DFT results

| Formula | System | Theory | Remark | Result |
|---|---|---|---|---|
| gas-phase dissociation OiPr⁺ (rearranged) → MeCHO + CH3⁺ | parent molecule: isopropoxyl radical | ωB97M-V//ωB97X-D3(BJ) | not checked against measurements | ΔE$_{diss}$(0 K) 4.47 eV |
| low-density non-crystalline InGaZnO$_{4}$ (mass density 5.24 g/cm³) | Ga atom (bonded to 5 O; 3.79 Å from the defect) at an O vacancy (charge +2; the missing O was bonded to 2 In and 2 Zn; nearest metals In at 2.0 Å, Zn at 2.2 Å, Zn at 2.3 Å, Ga at 3.4 Å and Ga at 3.8 Å) | DFT-r2SCAN | not checked against measurements; a learned potential made the glass; includes a lasting rearrangement of the glass; without the cell's charged background, about 0.2 eV higher per unit of positive charge; with the core hole its sign may differ | initial-state Ga 1s binding energy relative to the average for gallium in the defect-free film 0.32 eV; initial-state chemical shift of the Ga 1s XPS binding energy from the same atom's defect-free value 0.43 eV |